## dipalladium silicide (Pd₂Si) in P6̄2m, #189, unsupported 1.25-nm-thick nanosheet with (0001) faces, made, thickness 7 atomic layers, two mixed Pd/Si surfaces, each cut 1.75 Å above the underlying Pd/Si layer
PBEsol on rescaled r²SCAN geometries results
remark: not checked against measurements
excess energy over the bulk crystal (0 K, surplus atoms referred to diamond Si): 0.216 eV/atom
excess energy per nominal surface area (0 K, surplus atoms referred to diamond Si): 1.54 J/m²

## Nb in Im-3m, free-standing 3.99 nm thick (110) film, 17 atomic layers
RPBE on rescaled r²SCAN geometries results
remark: not checked against measurements
excess energy over the bulk crystal (0 K): 0.111 eV/atom
excess energy per nominal surface area (0 K): 1.92 J/m²

## Os₂Al₃ in I4/mmm, #139, unsupported 0.66-nm-thick nanosheet with (110) faces, made, thickness of 3 atomic planes
PBEsol on rescaled r²SCAN geometries results
remark: not checked against measurements
excess energy over the bulk crystal (0 K): 0.613 eV/atom
excess energy per nominal surface area (0 K): 2.37 J/m²

## Al3Hf in I4/mmm, free-standing 0.47 nm thick (112) film, D022 structure, 2 atomic layers
PBEsol on rescaled r²SCAN geometries results
remark: not checked against measurements
excess energy over the bulk crystal (0 K): 0.680 eV/atom
excess energy per nominal surface area (0 K): 1.51 J/m²

## Pt₂Al₃ in P3̄m1, #164, unsupported 2.99-nm-thick nanosheet with (101̄0) faces, made, 25 atomic layers, symmetric Al termination
r2SCAN results
remark: not checked against measurements
excess energy over the bulk crystal (0 K, surplus atoms referred to Al metal): 0.091 eV/atom
excess energy per nominal surface area (0 K, surplus atoms referred to Al metal): 1.37 J/m²

## tantalum(IV) carbide (TaC) in Fm3̄m, #225, unsupported nanowire of diameter 0.44 nm with its axis along [100], made, Ta₃C₃ per period, 6 atoms in total
r2SCAN results
remark: not checked against measurements
excess energy over the bulk crystal (0 K): 2.047 eV/atom
excess energy per nominal surface area (0 K): 3.21 J/m²

## osmium monosilicide (OsSi) in Pm3̄m, #221, unsupported nanowire of diameter 1.52 nm with its axis along [100], made, Os₂₁Si₂₁ per period, 42 atoms in total
r2SCAN results
remark: not checked against measurements
excess energy over the bulk crystal (0 K): 0.536 eV/atom
excess energy per nominal surface area (0 K): 2.57 J/m²